DFT results

Ba4Mn3O10 (No. 64) by r2SCAN+U => enthalpy of formation -2.6 eV atom⁻¹
Ta8Rh (No. 139) by r2SCAN meta-GGA => B0 216 GPa
(011) Nb36IrSi23 surface (No. 25) by r2SCAN meta-GGA => E_surf 2.2 J/m²
Pb2SeI2 (No. 166) by r2SCAN+rVV10 => B0 22 GPa
Ac4InTe3 (No. 221) by r2SCAN+rVV10 => B0 52 GPa
Pr2WC2 (No. 136) by r2SCAN meta-GGA => shear modulus G 70 GPa, modulus of elasticity in tension 180 GPa
YPd4In6 (No. 187), no spin by r2SCAN meta-GGA => volume per atom 21 Å3/atom
YRh2Si2 (I4/mmm) by r2SCAN meta-GGA => shear modulus G 96 GPa, modulus of elasticity in tension 242 GPa
MgIrSi (Pnma), (010) surface by RPA, on RPBE's structures => adsorption energy of CO in the random phase approximation -1.42 eV
La6WO12 (No. 148) by r2SCAN meta-GGA => ρ 6.59 g cm⁻³, energy relative to competing phases -14 meV atom⁻¹, crystal binding energy relative to isolated atoms 6.96 eV atom⁻¹
Bi2OS2 (No. 129) by the single-layer tool (HSE06, on r2SCAN+rVV10's structure) => band gap Eg of an isolated single layer at the HSE06 level 1.31 eV
Sr2Pd2Sn (No. 15) by r2SCAN+rVV10 => energy relative to competing phases 24 meV atom⁻¹, DOS at the Fermi level 0.65 per eV per atom
(221) Ti6AlSb surface (No. 200) by r2SCAN meta-GGA => E_surf 1.8 J/m²
(102) Fe4CoSiB2 surface (No. 140) by r2SCAN meta-GGA => work function φ 4.7 eV
LiTi2O4 (No. 10) by r2SCAN+U (remark: the magnetic order is undecided) => site magnetic moment (max.) 0.61 μB, saturation magnetic polarisation Js 0.00 T, energy of the lowest non-ferromagnetic order relative to the ferromagnetic state 0.0 meV per magnetic atom
(20-1) Sr3CuZn3 surface (No. 12) by r2SCAN meta-GGA (remark: on (20−1), C next to Sr, H to Cu and Sr) => DFT-r2SCAN reaction barrier for CH4 dissociation from the adsorbed molecular precursor 1.24 eV, r²SCAN barrier height Eb for dissociative chemisorption of gaseous CH4 1.14 eV, ETS(CH4 dissociation, r²SCAN) 1.14 eV
CaRh6GeAs3 (No. 187) by r2SCAN meta-GGA => ρ 9.32 g cm⁻³, energy relative to competing phases -16 meV atom⁻¹, crystal binding energy relative to isolated atoms 5.03 eV atom⁻¹, DOS at the Fermi level 0.44 per eV per atom
ordered MgSe0.5S0.5 (No. 115) by HSE06 hybrid DFT => theoretical direct band gap 3.83 eV, theoretical Eg^SOC 3.72 eV
HfTa3Co2 (Fmm2) by r2SCAN meta-GGA => B0 210 GPa
double perovskite Sr2ScTaO6 (No. 14) by r2SCAN meta-GGA => volume per atom 13 Å3/atom
Ta4MoAs4 (No. 87) by DFT (PBEsol) => net magnetization 0.0 μ_B/atom
ordered In0.5Al0.5Se (No. 140) by HSE06 hybrid DFT => theoretical direct band gap 0.43 eV, theoretical Eg^SOC 0.18 eV
Y2HfO5 (No. 63), interstitial Se by r2SCAN, against HSE06's band edges => EC − ED 3.83 eV, EA − EV 3.14 eV, depth of the defect's deepest level from the nearer band edge 2.65 eV
Nd3Ni3Bi4 (No. 220) by r2SCAN meta-GGA => B0 75 GPa